Computed values

crystal, case, theory, remark, C_Q(¹¹⁵In) [MHz]
am-InGaZnO4, "In atom (bonded to 4 O; to 5 O without the defect; 2.82 Å from the defect) at an O vacancy holding two H (charge +2; as one H on metal and a hydroxyl; the missing O was bonded to 2 In, 1 Ga and 1 Zn; nearest metals In at 2.0 Å, Zn at 2.1 Å, Ga at 2.3 Å, In at 2.8 Å and Zn at 3.2 Å)", LAK on r2SCAN geometries, "such values missed their lab check, which had only other elements; a learned potential made the glass; the sign means little, as η is near 1", 252